Calculated properties

Ge dangling bond with three Ge back-bonds in the near-interface region of Ge(001) covered by HfO₂, 0.6 Å into the Ge from interface 1, the upper (001) face of Ge against HfO2, total charge 0, reaction: Ge-H → H in one of that atom's back bonds by RPBE (remark: one path at one site in one model; the bonds that change differ from those named; the reactants have a lower arrangement; not checked against measurements) -> E_a,fwd 0.24 eV, energy difference between final and initial states, E_f − E_i 0.16 eV
O vacancy defect near the interface of an amorphous SiO₂ film with a β-Ga₂O₃(2̄01) substrate, 1.2 Å into the β-Ga2O3 from interface 2, total charge +1, reaction: H in the O vacancy → the vacancy + H on a nearby anion by HSE (remark: one path at one site in one model; not checked against measurements) -> E_a,fwd 2.09 eV, reverse barrier 0.58 eV, energy difference between final and initial states, E_f − E_i 1.51 eV
an O vacancy near the interface of GeO2 on Ge(001), 1.9 Å into the amorphous GeO2 from interface 1, total charge 0, reaction: Ge-Ge + H2O → Ge-OH + H-Ge by RPBE (remark: one path at one site in one model; may include a change elsewhere in the stack; not checked against measurements) -> E_a,fwd 1.57 eV
near-interface Si dangling bond with two C and one N back-bonds at nitrided SiO2 on 4H-SiC(11-20), 0.6 Å into the 4H-SiC from interface 1, total charge 0, reaction: Si-H + NH3 → Si-NH2 + H2 by r²SCAN (remark: one path at one site in one model; the bonds that change differ from those named; not checked against measurements) -> E_a,fwd 0.87 eV, reverse barrier 1.56 eV
threefold-coordinated Si atom bonded to two Si and one O, close to the HfO₂/Si(001) interface, 0.4 Å into the Si from interface 1, the upper (001) face of Si against HfO2, total charge 0, reaction: Si-H + H2O → Si-OH + H2 by r²SCAN (remark: one path at one site in one model; more than one step, with one saddle converged; the reactants have a lower arrangement; the start differs between HSE06 and r2SCAN; not checked against measurements) -> E_a,fwd 0.98 eV
an In dangling bond (backed by two P and one O) near the interface of Al2O3 on In-terminated InP(001), 0.4 Å into the InP from interface 2, the lower cation-terminated (001) face of InP against Al2O3, total charge 0, reaction: In• + HCl → In-Cl + H by HISS (remark: one path at one site in one model; the dangling bond's spin starts on another atom; the released atom ends up bonded, not free; may include a change elsewhere in the stack; not checked against measurements) -> E_a,fwd 0.26 eV, reverse barrier 1.73 eV, energy difference between final and initial states, E_f − E_i -1.47 eV
regular Hf-O bond near the interface of orthorhombic Hf₀.₅Zr₀.₅O₂(100) on amorphous Al₂O₃, 0.0 Å into the amorphous Al2O3 from interface 1, total charge 0, reaction: among the atoms of Hf-O + H2, a step that breaks Hf-O and H-H and forms Zr-H, Al-H and O-H by RPBE (remark: one path at one site in one model; a more direct path may be much lower; more than one step, with one saddle converged; not checked against measurements) -> E_a,fwd 1.99 eV, reverse barrier 1.24 eV
threefold-coordinated Si atom bonded to two Si and one O, close to the SiO₂/Si(001) interface, 1.2 Å into the Si from interface 1, total charge 0, reaction: Si-Cl + H2O → Si-OH + HCl by HSE (remark: one path at one site in one model; an end point may not be fully relaxed; not checked against measurements) -> E_a,fwd 1.29 eV, reverse barrier 0.12 eV, energy difference between final and initial states, E_f − E_i 1.17 eV
O vacancy near the a-Al₂O₃/SnO(001) interface, 6.0 Å into the amorphous Al2O3 from interface 1, total charge 0, reaction: the O vacancy + H2 → 2 H on its cations by HSE06+D3(BJ) (remark: one path at one site in one model; not checked against measurements) -> E_a,fwd 0.48 eV, reverse barrier 2.01 eV, energy difference between final and initial states, E_f − E_i -1.52 eV
a Si dangling bond (backed by two Si and one O) near the interface of HfO2/SiO2 on Si(001) (model 2), 0.5 Å into the Si from interface 4, the lower (001) face of Si against SiO2, total charge 0, reaction: Si-H → H in one of that atom's back bonds by r²SCAN (remark: one path at one site in one model; the same calculation in HSE06 missed its lab check) -> E_a,fwd 1.95 eV, reverse barrier 0.09 eV, energy difference between final and initial states, E_f − E_i 1.87 eV
oxygen vacancy near the interface of (0001)-oriented Al₀.₂₅Ga₀.₇₅N with Al₂O₃, 1.1 Å into the amorphous Al2O3 from interface 1, the Ga face, (0001), of Al0.25Ga0.75N against Al2O3, total charge 0, reaction: the O vacancy + H2 → 2 H on its cations by HISS (remark: one path at one site in one model; not checked against measurements) -> E_a,fwd 0.17 eV, reverse barrier 2.39 eV, energy difference between final and initial states, E_f − E_i -2.22 eV
near-interface V_N, Si₃N₄ on the polar faces of Al₀.₂₅Ga₀.₇₅N, 5.9 Å into the Al0.25Ga0.75N from interface 2, the N face, (000-1), of Al0.25Ga0.75N against Si3N4, total charge +1, reaction: the N vacancy + H2 → 2 H on its cations by HSE (remark: one path at one site in one model; the start is hardly a minimum; not checked against measurements) -> E_a,fwd 0.01 eV, energy difference between final and initial states, E_f − E_i -2.16 eV
oxygen vacancy near the interface between Al₂O₃ and In-terminated InAs(001), 0.4 Å into the amorphous Al2O3 from interface 1, the upper cation-terminated (001) face of InAs against Al2O3, total charge +1, reaction: H in the O vacancy → the vacancy + H on a nearby anion by HISS (remark: one path at one site in one model; an end point may not be fully relaxed; not checked against measurements) -> E_a,fwd 1.81 eV, reverse barrier 1.18 eV, energy difference between final and initial states, E_f − E_i 0.63 eV
near-interface oxygen vacancy in a-Hf₀.₅Zr₀.₅O₂/a-SiO₂, 1.2 Å into the amorphous Hf0.5Zr0.5O2 from interface 1, total charge 0, reaction: the O vacancy + H2 → 2 H on its cations by r2SCAN+rVV10 (remark: one path at one site in one model; the H2 is bound to the site; the start differs between HSE06 and r2SCAN; not checked against measurements) -> E_a,fwd 0.10 eV, energy difference between final and initial states, E_f − E_i -1.77 eV
regular silicon–oxygen bond near the interface of SiO₂ on the polar faces of GaN, 1.4 Å into the amorphous SiO2 from interface 2, the N face, (000-1), of GaN against SiO2, total charge 0, reaction: Si-O + H2 → Si-H + H-O by HISS (remark: one path at one site in one model; the bonds that change differ from those named; may include a change elsewhere in the stack; not checked against measurements) -> E_a,fwd 3.24 eV, reverse barrier 1.62 eV, energy difference between final and initial states, E_f − E_i 1.62 eV
an O vacancy near the interface of SiO2 on Si0.5Ge0.5(001) strained to Si, 5.7 Å into the amorphous SiO2 from interface 1, total charge +1, reaction: Si-H-Si → Si-Si + H on a nearby anion by HSE (remark: one path at one site in one model; not checked against measurements) -> E_a,fwd 2.46 eV
an As dangling bond (backed by one Al, one Ga and one In) near the interface of Al2O3 on As-terminated In0.5Ga0.5As(001), 1.0 Å into the In0.5Ga0.5As from interface 2, the lower As-terminated (001) face of In0.5Ga0.5As against Al2O3, total charge 0, reaction: As• + H2O → As-OH + H by LC-ωPBE (remark: one path at one site in one model; the dangling bond's spin starts on another atom; a route with other bond changes is lower; the released atom ends up bonded, not free; an end point may not be fully relaxed; more than one step, with one saddle converged; the path dips below its start; HSE06 and r2SCAN have different tops; not checked against measurements) -> E_a,fwd 0.81 eV
regular Si-O bond near the interface of Si₄O₅N₂ on Si(001), 1.4 Å into the amorphous Si4O5N2 from interface 1, total charge 0, reaction: among the atoms of Si-O + HF, a step that breaks F-H and forms Si-F and O-H by r2SCAN+rVV10 (remark: one path at one site in one model; a more direct path may be much lower; not checked against measurements) -> E_a,fwd 1.71 eV, reverse barrier 1.23 eV
regular Hf-O bond near the interface of orthorhombic HfO₂(100) on amorphous SiO₂, 0.6 Å into the orthorhombic HfO2 from interface 1, total charge 0, reaction: Hf-O + H2 → Hf-H + H-O by RPBE (remark: one path at one site in one model; not checked against measurements) -> E_a,fwd 1.74 eV, reverse barrier 0.80 eV, energy difference between final and initial states, E_f − E_i 0.94 eV
O dangling bond, one Si back-bond, near the interface of SiO₂ on Si₀.₇₅Ge₀.₂₅(110) held at the Si lattice parameter, 5.7 Å into the amorphous SiO2 from interface 1, total charge 0, reaction: O-H → bare O + H on a nearby anion by r²SCAN (remark: one path at one site in one model; not checked against measurements) -> E_a,fwd 2.53 eV, reverse barrier 0.13 eV, energy difference between final and initial states, E_f − E_i 2.40 eV
near-interface oxygen vacancy in a-Al₂O₃/a-SiO₂, 5.2 Å into the amorphous Al2O3 from interface 1, total charge 0, reaction: among the atoms of the O vacancy + H2, a step that breaks Al-O, Al-H, Al-H, Al-O, Al-H and Al-O and forms Al-O, Al-O, Al-O and Al-H by r²SCAN (remark: one path at one site in one model; a more direct path may be much lower; more than one step, with one saddle converged; not checked against measurements) -> E_a,fwd 0.94 eV
oxygen vacancy near the interface of (0001)-oriented GaN with HfO₂, 2.5 Å into the amorphous HfO2 from interface 1, the Ga face, (0001), of GaN against HfO2, total charge +1, reaction: H in the O vacancy → the vacancy + H on a nearby anion by HISS (remark: one path at one site in one model; not checked against measurements) -> E_a,fwd 2.67 eV, reverse barrier 0.10 eV, energy difference between final and initial states, E_f − E_i 2.57 eV
near-interface oxygen vacancy in a-ZrO₂/a-Al₂O₃, 5.2 Å into the amorphous Al2O3 from interface 1, total charge +2, reaction: H in the O vacancy + H on a nearby anion → the vacancy + H2 by HSE (remark: one path at one site in one model; not checked against measurements) -> E_a,fwd 1.04 eV
Ge dangling bond with two Ge and one Si back-bond near the SiO₂/Si₀.₂₅Ge₀.₇₅(001) interface, the Si₀.₂₅Ge₀.₇₅ relaxed, 0.5 Å into the Si0.25Ge0.75 from interface 2, total charge +1, reaction: Ge-H → bare Ge + H in a nearby bond by HSE (remark: one path at one site in one model; more than one step, with one saddle converged; a carrier stays in the bands, so the reacting atoms have another charge; this method missed its lab check) -> E_a,fwd 2.13 eV, reverse barrier 0.69 eV
arsenic dangling bond with two Ga back-bond neighbors near the interface between Al₂O₃ and As-terminated GaAs(001), 0.7 Å into the GaAs from interface 1, the upper As-terminated (001) face of GaAs against Al2O3, total charge 0, reaction: As-H + H′2 → As-H′ + HH′ by HSE (remark: one path at one site in one model; an end point may not be fully relaxed; more than one step, with one saddle converged; the path dips below its start; not checked against measurements) -> E_a,fwd 1.12 eV
oxygen vacancy near the a-SiO₂/a-InGaZnO₄ interface (model 2), 0.5 Å into the amorphous InGaZnO4 from interface 2, total charge 0, reaction: the O vacancy + H2 → 2 H on its cations by HISS (remark: one path at one site in one model; not checked against measurements) -> E_a,fwd 1.27 eV, reverse barrier 2.24 eV, energy difference between final and initial states, E_f − E_i -0.97 eV
V_O near the interface of amorphous HfO₂ deposited on monolayer WSe₂, 1.5 Å into the amorphous HfO2 from interface 2, total charge +1, reaction: H in the O vacancy → the vacancy + H on a nearby anion by r2SCAN+rVV10 (remark: one path at one site in one model; may include a change elsewhere in the stack; not checked against measurements) -> E_a,fwd 2.25 eV, reverse barrier 0.49 eV, energy difference between final and initial states, E_f − E_i 1.76 eV
two-Al-backed O dangling-bond trap near the amorphous Al₂O₃/single-layer WSe₂ interface, 1.3 Å into the amorphous Al2O3 from interface 1, total charge 0, reaction: O-H + H′2 → O-H′ + HH′ by HSE06+D3(BJ) (remark: one path at one site in one model; not checked against measurements) -> E_a,fwd 0.82 eV, reverse barrier 0.82 eV, energy difference between final and initial states, E_f − E_i 0.00 eV